Simulation summary

## wurtzite CdS in P63mc, (10-10) surface, 7.2 Å film
DFT (PBEsol) results
E<sub>surf</sub>: 0.4 J/m2

## Hg<sub>4</sub>CdSeTe<sub>4</sub> (11-20) in R3m, 6.8 Å slab
DFT (PBEsol) results
E<sub>surf</sub>: 0.2 J/m2

## LiLa2TaO6 in P21/c, (010) surface, 11.5 Å film
DFT (PBE) results
remark: doubtful: it includes the strain energy of another functional's geometry
E<sub>surf</sub>: 0.9 J/m2

## chromium(III) tantalate (CrTaO<sub>4</sub>) in I4<sub>1</sub>md, (110) surface, 9.3 Å slab
PBE+U results
remark: doubtful: it includes the strain energy of another functional's geometry
E<sub>surf</sub>: 1.1 J/m2

## hexagonal lanthanum(III) oxide (0001) in P-3m1, 6.2 Å slab
SevenNet-l3i5+D3(BJ) (machine-learned potential) results
E<sub>surf</sub>: 0.9 J/m2

## GeSiO<sub>4</sub> (010) in Cmmm, 9.2 Å slab
PBE+D3(BJ) results
remark: doubtful: it includes the strain energy of another functional's geometry
E<sub>surf</sub>: 1.4 J/m2

## orthorhombic palladium monosilicide (001), 12.2 Å slab
DFT-LDA results
remark: doubtful: it includes the strain energy of another functional's geometry
E<sub>surf</sub>: 2.0 J/m2

## MgS2 in R-3m, (11-20) surface, 7.9 Å film
MACE-MPA-0+D3(BJ) (machine-learned potential) results
E<sub>surf</sub>: 0.8 J/m2

## Au4O3S3 in C2, (100) surface, 12.9 Å film
DFT (PBEsol) results
remark: doubtful: it includes the strain energy of another functional's geometry
E<sub>surf</sub>: 1.1 J/m2

## B1 rubidium fluoride (001), 11.5 Å slab
DFT (PBE) results
E<sub>surf</sub>: 0.1 J/m2

## InAlN2 in I-42d, (110) surface, 6.6 Å film
BLYP results
remark: doubtful: it includes the strain energy of another functional's geometry
E<sub>surf</sub>: 1.6 J/m2

## CuGaSSe (010) in Cc, 3.8 Å slab
DFT (PBE) results
remark: doubtful: it includes the strain energy of another functional's geometry
E<sub>surf</sub>: 0.3 J/m2

## MoAlB MAB phase (001) in Cmcm, 6.2 Å slab
vdW-DF results
remark: doubtful: it includes the strain energy of another functional's geometry
E<sub>surf</sub>: 2.6 J/m2

## InAlP2 in R3m, (11-20) surface, 6.0 Å film
r2SCAN+rVV10 results
remark: doubtful: it includes the strain energy of another functional's geometry
E<sub>surf</sub>: 1.0 J/m2

## TiSi<sub>3</sub>C<sub>4</sub> (11-20) in P3m1, 7.8 Å slab
PET-OMAD-S (machine-learned potential) results
E<sub>surf</sub>: 2.3 J/m2

## TiW<sub>4</sub> (100) in C2/m, 6.4 Å slab
EAM (force field) results
E<sub>surf</sub>: 3.2 J/m2

## Pd<sub>2</sub>Au<sub>3</sub>Ag (100) in C2/m, 4.6 Å slab
r2SCAN meta-GGA results
E<sub>surf</sub>: 1.1 J/m2

## Pb<sub>3</sub>SeTe<sub>2</sub> (110) in I4/mmm, 12.7 Å slab
PBE+rVV10L results
remark: doubtful: it includes the strain energy of another functional's geometry
E<sub>surf</sub>: 0.3 J/m2

## rock-salt nickel monohydride (001), 11.2 Å slab
DFT (PBEsol) results
E<sub>surf</sub>: 1.5 J/m2

## zinc tin trioxide (ZnSnO<sub>3</sub>) in C2/m, (001) surface, 6.0 Å slab
SevenNet-0 (machine-learned potential) results
E<sub>surf</sub>: 0.6 J/m2

## KAlF4 in I-4m2, (100) surface, 18.3 Å film
r2SCAN+rVV10 results
E<sub>surf</sub>: 0.3 J/m2

## Zr3CN2 in P-3m1, (10-10) surface, 11.4 Å film
DFT (PBE) results
E<sub>surf</sub>: 2.6 J/m2

## distrontium copper trioxide (Sr<sub>2</sub>CuO<sub>3</sub>) in Immm, (001) surface, 6.4 Å slab
MACE-MPA-0 (machine-learned potential) results
E<sub>surf</sub>: 0.5 J/m2

## PdAuSn<sub>2</sub> (11-20) in P-3m1, 6.2 Å slab
DFT-LDA results
remark: doubtful: it includes the strain energy of another functional's geometry
E<sub>surf</sub>: 1.1 J/m2

## Co2AlSi2 in P-3m1, (0001) surface, 18.5 Å film
DFT (PBE) results
E<sub>surf</sub>: 1.6 J/m2

## alpha-quartz silicon dioxide (0001) in P3<sub>2</sub>21, 10.9 Å slab
SevenNet-l3i5+D3(BJ) (machine-learned potential) results
E<sub>surf</sub>: 2.4 J/m2
lab value: SiO2 (quartz, P3121): mean surface energy 0.78 J/m² (powder)

## TaGeSi (0001) in P3<sub>2</sub>12, 11.1 Å slab
r2SCAN meta-GGA results
remark: doubtful: it includes the strain energy of another functional's geometry
E<sub>surf</sub>: 2.2 J/m2

## MnP-type nickel monogermanide (010), 6.9 Å slab
DFT (PBEsol) results
E<sub>surf</sub>: 1.7 J/m2

## Mg<sub>2</sub>SnSiN<sub>4</sub> (100) in I-4, 4.7 Å slab
PET-OMat-S+D3(BJ) (machine-learned potential) results
E<sub>surf</sub>: 1.8 J/m2

## TiNbO<sub>4</sub> (100) in I-4m2, 7.8 Å slab
DFT (PBE) results
E<sub>surf</sub>: 0.5 J/m2

## antifluorite Be2B in Fm-3m, (110) surface, 9.7 Å film
DFT (PBE) results
E<sub>surf</sub>: 2.1 J/m2

## BaFeCoAs<sub>2</sub> (100) in I-4m2, 3.9 Å slab
MACE-MPA-0 (machine-learned potential) results
E<sub>surf</sub>: 1.0 J/m2